{"compound": "Nb1 O6 Pb2 Zr1", "space_group": "Fm-3m, No. 225", "method": "PBEsol", "volume [Å³ per atom]": 13.7}
{"compound": "Ge4N4OS", "space_group": "Cm", "system": "+2% uniaxial strain along [010], other dimensions held", "method": "PBE+D3", "electron effective mass [electron masses]": 0.29}